Cu5Au2Al in I4/mmm / vdW-DF3-opt2 / volume: 13 Å^3/atom
FeRh3 in P6_3/mmc, at the lattice parameters of NbRh3 / DFT-r2SCAN / N(E) within ~0.2 eV of EF: 1.049 states/eV per atom / near-EF spin polarization: -13.36 % / maximum local spin moment: 3.515 μB
Mg2Ni2Si3 in C2/m / GAM / E_f: -0.3 eV per atom
Mn3Si in Pm-3m / PET-OMat-S (machine-learned potential) / shear modulus (VRH average): 68.31 GPa / VRH Young's modulus: 168.7 GPa / second-order elastic constant C11: 138.9 GPa / second-order elastic constant C12: 89.47 GPa / second-order elastic constant C44: 131.0 GPa / Poisson's ratio (Hill): 0.235
Cu6AlSn in P-6m2 / SevenNet-l3i5 (machine-learned potential) / bulk modulus: 121 GPa
C4H12F4O2Se2Sn2 in P-1, +2.4% uniaxial strain along [100] / HSE06+D3 / volume: 12 Å^3/atom
KNbSe3 in Pm-3m / vdW-DF3-opt2 / volume: 26 Å^3/atom
TaV2Rh3Ni6 in C2/m, +4.5% biaxial strain in the (100) plane / r2SCAN+SOC / N(E) within ~0.4 eV of EF: 0.944 states/eV per atom